Simulation summary

ordered Ge0.2Si0.8C (I-4m2, No. 119) by GGA-PBEsol -> formation energy -0.14 eV per atom